Calculated properties

With r2SCAN+rVV10, we obtain for the reaction Si-C + H2O → Si-OH + H-C of one molecule with one Si-C bond in a-SiCN:H with 39 at.% H (modeled as Si36N22C28H54) (at the saddle point for one representative bond, initial d(Si–C) = 1.89 Å, attacked Si bound to 3 N + 1 C, leaving C to 2 H + 2 Si, initial angles to the bond at C = 107°, 110°, 115°) (remark: the glass is a bond-switching model) a partial charge of the attacked silicon from Bader analysis of 2.99 e, a net Bader charge on the departing C of -1.22 e, a net Bader charge on the reacting molecule's O of -1.35 e and a Bader charge on the transferred H atom of 0.42 e.
With r2SCAN on r2SCAN+rVV10 geometries, we obtain for substitutional Ta on the Li site at the 180° (11-20) domain wall of LiTaO3 (R3c) (Y wall, defect charge +4, fractional position (0.25, 0.25, 0.25) in the non-polar parent's rhombohedral cell, areal density one defect per 81 Å²) (remark: not checked against measurements) a clean-wall barrier for an equal wall area of 0.116 eV.
With r2SCAN+rVV10, we obtain for Sn(NMe2)4 adsorbed on bare monoclinic HfO2(-111) (coverage 0.76 per nm², intact) an adsorbate charge state from Bader charge analysis (net charge, electron gain negative) of 0.05 e and a vacuum energy level shift on adsorption of -0.40 eV.
With r2SCAN + T-matrix and Boltzmann transport, we obtain for Zn on Si's site in beta-Si3N4 (P63/m) (charge -2, no free-carrier scattering, 1e20 defects/cm³) (remark: this method missed its lab check on dopants that give free carriers; the defect's scattering is probably a little low; this method makes the pure crystal's conductivity far too high) an avg. phonon-defect scattering rate (ΔIFC only, f = 2 THz) of 0.63 ns⁻¹, an avg. phonon-defect scattering rate (ΔIFC only, f = 3 THz) of 9.1 ns⁻¹, an avg. phonon-defect scattering rate (ΔIFC only, f = 4 THz) of 15 ns⁻¹, an avg. phonon-defect scattering rate (ΔIFC only, f = 6 THz) of 150 ns⁻¹, an avg. phonon-defect scattering rate (ΔIFC only, f = 8 THz) of 170 ns⁻¹ and an avg. phonon-defect scattering rate (ΔIFC only, f = 12 THz) of 130 ns⁻¹.
With RPBE on rescaled r2SCAN geometries, we obtain for an interstitial C atom in Cu (Fm-3m) (C at the most stable site, with 6 Cu neighbors, diamond reference) (remark: the same calculation in r2SCAN missed its lab check on heats of solution) a dissolution energy neglecting zero-point vibrations of 2.54 eV.
With HSE06 on r2SCAN geometries, we obtain for the nearest metal to an H on metal at an O vacancy holding one H (charge -1; with two electrons trapped on metals) in amorphous In-Ga-Zn oxide (In:Ga:Zn = 1:3:2) (remark: such values missed their lab check; a learned potential made the glass; some sites may ionize in a larger cell; some sites include a lasting rearrangement of the glass; most sites are probably less stable than at charge +1) a mean abs(C_Q) of ⁷¹Ga for 10 sites with Ga as that atom of 21.1 MHz, a lowest absolute value of e²qQ/h (C_Q) for ⁷¹Ga among 10 such sites occupied by gallium of 9.1 MHz, a highest gallium-71 quadrupolar coupling magnitude C_Q across 10 sites where the atom is gallium of 30.4 MHz, a 1σ scatter in the magnitude of C_Q(⁷¹Ga) over 10 sites occupied by Ga of 7.5 MHz, a size of the quadrupole coupling C_Q of ⁷¹Ga (mean over the 7 sites where it's bonded to 3 O and 1 H) of 24.1 MHz and a size of the quadrupole coupling C_Q of ⁷¹Ga (mean over the 3 sites where it's bonded to 4 O and 1 H) of 14.3 MHz.
With a collision-limit estimate on ωB97M(2)//PBE0-D3(BJ), we obtain for the gas-phase reaction BFCl2 → BCl2 + F (remark: not checked against measurements) a log₁₀ of the upper-bound high-pressure-limit rate coefficient in s⁻¹ at 200 °C of -58.6, a log₁₀ of the upper-bound high-pressure-limit rate coefficient in s⁻¹ at 300 °C of -45.4 and a log₁₀ of the upper-bound high-pressure-limit rate coefficient in s⁻¹ at 400 °C of -36.1.
With r2SCAN+rVV10, we obtain for Ta- and N-doped o-HfO2 (Pca2₁), Ta on 6.25% of cation sites and N on 3.12% of anion sites (no applied stress, random alloy modelled by one Hf30Ta2O62N2 SQS, single-domain, axis convention: 1 the longest axis, 3 parallel to P on the fluorite-referenced branch) (remark: not checked against measurements) an elastic stiffness C44 of 98 GPa, an elastic stiffness C55 of 99 GPa and an elastic stiffness C66 of 140 GPa.
Calculations on HF on 2×1-reconstructed Si0.5Ge0.5(100) with both atoms of each dimer capped by one H (molecular adsorption, coverage 0.82 nm⁻²) with r2SCAN+rVV10 (remark: one random arrangement of the alloy) yield an E_def,surf of 0.01 eV, an adsorbate deformation energy of 0.00 eV, a ΔE_int of the deformed adsorbate and slab of -0.25 eV, a nonlocal dispersion component of E_ads of -0.08 eV, a ZPE change on adsorption of 0.04 eV and a highest harmonic ν̃ of the adsorbate of 3804 cm^-1.
Calculations on the reaction O-H* + HfI4 → O-HfI3* + HI (first ligand exchange) on hydroxylated α-Al2O3(0001), with 15.3 bridging OH per nm² (1.37 nm² cell) with r2SCAN+rVV10 (remark: this method missed its lab check on barriers; a lower path may exist; a more strongly bound state lies off this path) yield an activation barrier from the adsorbed state of 1.13 eV.
Calculations on the gas-phase dissociative electron attachment e⁻ + SnF3Br → SnF2Br + F⁻ with ωB97M-V//ωB97X-D3(BJ) (remark: not checked against measurements) yield a thermochemical threshold Eth(0 K) of 1.20 eV.
Calculations on a single Ru adatom on 1 ML pseudomorphic Nb/Ta(110) with r2SCAN+rVV10 (remark: this method missed its lab check on metal adatoms; the added element's arrangement is assumed) yield an atomic adsorption energy with respect to the isolated atom (negative means binding) of -6.254 eV.
Calculations on wurtzite GaN with Li on 12.5% of the cation sites and Zr on 25% of the cation sites (stress-free, one quasi-random Ga30Zr12Li6N48 cell) with r2SCAN+rVV10 (remark: not checked against measurements) yield an a of 3.330 Å and a lattice constant c of 5.112 Å.
Calculations on C2H6 adsorbed on Si-terminated C54-TiSi2(111) with rev-vdW-DF2 (remark: this method missed its lab check) yield an E_ads (negative if bound) of -0.22 eV and an energy of formation from CH4(g) and H2(g) of 0.50 eV.
With r2SCAN + T-matrix and Boltzmann transport, we obtain for Mg on Al's site in wurtzite AlN (P63mc) (charge -1, no free-carrier scattering, 1e20 defects/cm³) (remark: this method missed its lab check on dopants that give free carriers; the defect's scattering is probably a little low) a lattice thermal conductivity perpendicular to the c axis at room temperature of 286 W m-1 K-1 and a phonon thermal conductivity parallel to the c-axis at room temperature of 263 W m-1 K-1.
Calculations on gaseous SbCl2(NMe2) (name: dichloro(dimethylamido)antimony) with ωB97X-D3(BJ) yield a net atomic charge of antimony in the Hirshfeld scheme of 0.49 e, a lowest Hirshfeld partial charge on any Cl atom of -0.21 e, a most positive chlorine Hirshfeld atomic charge of -0.18 e and a partial charge of the N(CH₃)₂ ligand by Hirshfeld partitioning of -0.11 e.
With ωB97M-V//ωB97X-D3(BJ), we obtain for the homogeneous gas reaction in which PtCl2(CO) oxidatively adds H2O to afford PtH(OH)Cl2(CO) an Eckart tunnelling factor κ at 100 °C for the highest TS of 1.8, an Eckart tunnelling factor κ at 200 °C for the highest TS of 1.4, an Eckart tunnelling factor κ at 300 °C for the highest TS of 1.3 and an Eckart tunnelling factor κ at 400 °C for the highest TS of 1.2.
With r2SCAN + Boltzmann transport, we obtain for L12 Al3Li(111) roughened by 0.5 monolayer of its own atoms on random lattice sites (configurational average (2 samples), supercell area A = 111 Å²) (remark: this method missed its lab check on pure metals) a diffuse scattering fraction 1 - p (0 for specular scattering) of 0.895 and a slope of film resistivity versus inverse thickness per surface, thick-film limit of 12.96 μΩ cm nm.
With r2SCAN meta-GGA, we obtain for Al- and F-doped o-ZrO2 (Pca2₁), Al on 3.12% of cation sites and F on 1.56% of anion sites (at zero stress, one Zr31AlO63F SQS realization, spatially uniform switching, roles of polar and spacer layers exchanged) (remark: not checked against measurements; another path to the same state is lower) a polarisation switching barrier of 67.2 meV per formula unit.
Calculations on a Cl atom occupying a S lattice site in 2H-WS2 with G0W0 from r2SCAN + r2SCAN+rVV10 relaxation energies (remark: not converged with the cell's size; not checked against measurements) yield an E(+/0) - E_VBM of 1.12 eV.
Calculations on polar orthorhombic ZrO2 with both Si substitution (3.12% of cation sites) and uncompensated O-site vacancies (1.56% of O sites) (no applied stress, one SQS realization with cell contents Zr31SiO63) with r2SCAN meta-GGA (remark: not checked against measurements) yield an a of 5.286 Å, a unit-cell parameter b of 5.058 Å and a lattice constant c of 5.068 Å.
Calculations on GaBr3 on hydroxylated α-cristobalite SiO2(101) with 4.9 Q3 silanols per nm² (molecular adsorption, coverage 0.61 nm⁻²) with RPBE-D3//r2SCAN+rVV10 (remark: the same calculation in r2SCAN+rVV10 missed its lab check; counts from the monomer, though the vapour can be largely dimers) yield an adsorption energy E_ads (negative = exothermic) of -0.93 eV.
Calculations on a single Mg atom inserted into an amorphous SiCN:H network with 39 at.% H (q = 0, mean over supercells) with HSE06 on r2SCAN geometries (remark: not checked against measurements; the glass is a bond-switching model; a lower path may be missing) yield a migration energy barrier to a distance of 10 Å, referenced to the lowest site of 2.77 eV.
With ωB97M(2)//PBE0-D3(BJ), we obtain for the gas-phase reaction Zn(acac)2(SMe2) → Zn(acac)2 + Me2S (acac: acetylacetonato) (remark: not checked against measurements) a bond dissociation energy at 298 K (as an enthalpy) of 24.7 kJ mol⁻¹.